Q: What does PET-OMat-S (machine-learned potential) give for Si-site Fe (next to 2 Si and 6 Zr) in zirconium silicide ZrSi2 (space group Cmcm) (1 in 36)?
A: The substitution energy E_sub is 1.17 eV.

Task: estimate the HSE result for Mo-site In in WC-type MoC (1 in 18).
Answer: substitution energy E_sub 5.69 eV

Task: estimate the r2SCAN+D3(BJ)-ATM result for Au substituting for Zn (site 2 of 2) in CdHgZnS3 (space group Pmm2) (1 in 4).
Answer: substitution energy E_sub 2.80 eV

Task: estimate the r²SCAN result for P-site Te in GaAlPAs (space group P3m1) (1 in 9) (remark: doubtful).
Answer: substitution energy E_sub 1.53 eV

Q: What does r²SCAN give for Ag-site Hg in potassium gold silver oxide K2AuAgO4 (space group Pm) (1 in 4) (remark: doubtful: two programs disagree under PBEsol)?
A: The substitution energy E_sub is 0.28 eV.

Task: estimate the GGA-PBEsol result for Sb-site Sn (site 3 of 6) in indium gallium antimonide InGa2Sb3 (space group P3m1) (1 in 18).
Answer: substitution energy E_sub 0.47 eV

Task: estimate the AM05 result for Si-site Zn in CrB-type ZrSi (1 in 12) (remark: doubtful: it includes the strain energy of another functional's geometry).
Answer: substitution energy E_sub 1.08 eV

Task: estimate the HSE result for Pt-site Ag (site 2 of 3) in monoclinic Pt3Si (1 in 24).
Answer: substitution energy E_sub 1.15 eV

Q: What does HSE give for Ga substituting for Zn (site 6 of 6) in ZnO (space group P3m1) (1 in 18) (remark: doubtful: it includes the strain energy of another functional's geometry)?
A: The substitution energy E_sub is 0.13 eV.

Q: What does r²SCAN give for Al-site Na in W-Al compound WAl12 (space group Im-3) (1 in 24)?
A: The substitution energy E_sub is 1.73 eV.

Q: What does PET-MAD-S 1.6 (machine-learned potential) give for Pb-site Na in lead oxide PbO2 (space group Pnma) (1 in 8)?
A: The substitution energy E_sub is 4.18 eV.

Q: What does r2SCAN+rVV10 give for Pt-site Ni in Pt-Al compound PtAl8 (space group I4/mmm) (1 in 8)?
A: The substitution energy E_sub is 1.17 eV.

Task: estimate the GGA-PBEsol result for S-site Se (4-fold site) in titanium vanadium sulfide TiVS3 (space group P21/m) (1 in 18) (remark: doubtful: it relaxed to a cell whose proportions differ from the given one's by over 8%).
Answer: substitution energy E_sub 0.59 eV

Q: What does SevenNet-0 (machine-learned potential) give for Ga-site Si (site 5 of 5) in scandium gallium aluminum nitride ScGa5Al2N8 (space group Cm) (1 in 10)?
A: The substitution energy E_sub is -1.02 eV.

Task: estimate the r²SCAN result for Ga substituting for Au in CrPt6Au (space group P4/mmm) (1 in 4).
Answer: substitution energy E_sub -1.83 eV

Q: What does r2SCAN+D3(BJ)-ATM give for N-site S (next to 3 Sc and 3 Ti) in scandium titanium nitride Sc2Ti2N3 (space group P-1) (1 in 15) (remark: doubtful: it includes the strain energy of another functional's geometry)?
A: The substitution energy E_sub is 1.83 eV.

Q: What does GGA-PBEsol give for Al substituting for Si in BaScSi (space group P4/nmm) (1 in 8)?
A: The substitution energy E_sub is 1.16 eV.

Task: estimate the HSE result for Al-site Hf in B2 RuAl (1 in 16).
Answer: substitution energy E_sub -0.53 eV

Q: What does PET-MAD-S 1.6 (machine-learned potential) give for W-site Li in tungsten arsenide WAs2 (space group C2/m) (1 in 12)?
A: The substitution energy E_sub is -0.48 eV.

Task: estimate the HSE result for Cl substituting for B (6-fold site) in Ru2B3 (space group P63/mmc) (1 in 24).
Answer: substitution energy E_sub 6.41 eV

Task: estimate the MACE-MPA-0 (machine-learned potential) result for Se substituting for S in Y8CTe3S3 (space group R-3m) (1 in 6).
Answer: substitution energy E_sub 0.58 eV

Task: estimate the AM05 result for In-site Hg (site 2 of 3) in Cu-In-Sn compound Cu4In3Sn (space group Pmm2) (1 in 12) (remark: doubtful: it includes the strain energy of another functional's geometry).
Answer: substitution energy E_sub -0.02 eV

Task: estimate the r²SCAN result for Sn-site Bi (site 2 of 3) in Sn3Ge4Se2Te5 (space group Cm) (1 in 9) (remark: doubtful: it includes the strain energy of another functional's geometry).
Answer: substitution energy E_sub 0.59 eV

Q: What does GGA-PBEsol give for Co substituting for Ga (site 2 of 2) in β-Ga2Se3 (space group Cc) (1 in 12)?
A: The substitution energy E_sub is 1.96 eV.

Task: estimate the r²SCAN result for Zn-site Nb in stannite Cu2ZnGeS4 (1 in 5).
Answer: substitution energy E_sub 1.49 eV

Task: estimate the HSE result for Sr substituting for Na in Na2UO4 (space group Pbam) (1 in 8) (remark: doubtful: it includes the strain energy of another functional's geometry).
Answer: substitution energy E_sub -1.54 eV

Q: What does GGA-PBEsol give for Mo-site Ag in titanium tungsten molybdenum silicide TiWMo2Si8 (space group P4/mmm) (1 in 8)?
A: The substitution energy E_sub is 3.94 eV.

Q: What does MS0 give for Ni-site Au (3-fold site) in titanium niobium nickel germanide Ti4NbNi3Ge4 (space group Pm) (1 in 6) (remark: doubtful: it includes the strain energy of another functional's geometry)?
A: The substitution energy E_sub is 0.21 eV.

Q: What does SOGGA give for Zn substituting for Ni (site 1 of 4) in Ni9In2Sn (space group P4/mmm) (1 in 36) (remark: doubtful: it includes the strain energy of another functional's geometry)?
A: The substitution energy E_sub is -0.16 eV.

Task: estimate the optB88-vdW result for Au substituting for Zn in orthorhombic ZnGeN2 (space group Pna21) (1 in 8) (remark: doubtful: it includes the strain energy of another functional's geometry).
Answer: substitution energy E_sub 4.12 eV

Q: What does mBEEF give for Cu-site Rh in chalcopyrite CuInTe2 (1 in 8) (remark: doubtful: it includes the strain energy of another functional's geometry)?
A: The substitution energy E_sub is 0.77 eV.

Task: estimate the vdW-DF-cx result for W-site Ir in omega-WB2 (1 in 16) (remark: doubtful: it includes the strain energy of another functional's geometry).
Answer: substitution energy E_sub 1.75 eV